With PBE, we obtain for α-gallium(III) oxide a density ρ of 6.188 g/cc, an avg. NN distance rNN of 1.952 Å, an a-axis lattice constant of 5.058 Å, a length of lattice vector c of 13.62 Å and a shortest Ga nearest-neighbor distance of 1.952 Å. Experiment gives it a density of 6.4762 g/cm³ (α (corundum), 297 K, X-ray density) and a = 4.982, c = 13.439 Å (corundum).

With PBEsol, we obtain for Mn5Si3-type Zr5Si3 in P63/mcm a density ρ of 5.976 g/cc, an avg. NN distance rNN of 2.727 Å, an a-axis lattice constant of 7.932 Å, a length of lattice vector c of 5.511 Å and an average first-shell bond length around the Zr site of 3.096 Å. When Zr5Si3 (P63/mcm) is measured, the density is 5.82 g/cm³ and a = 7.87, c = 5.547 Å (impurity-stabilised (C, N, B or O)).

Calculations on BaSrZrSnO6 in #129 with PBEsol yield a density ρ of 6.268 g/cc, an avg. NN distance rNN of 2.223 Å, an a-axis lattice constant of 5.854 Å and a length of lattice vector c of 8.209 Å.

With PBE, we obtain for cubic PbTiO3 in Pm-3m a density ρ of 8.063 g/cc, an avg. NN distance rNN of 2.148 Å, an a-axis lattice constant of 3.967 Å and an average Ti-site bond length (6 nearest neighbors) of 1.983 Å. As measured, PbTiO3 (Pm-3m) has a = 3.97 Å (cubic). As measured, PbTiO3 (P4mm) has a density of 7.9 g/cm³ (single crystal).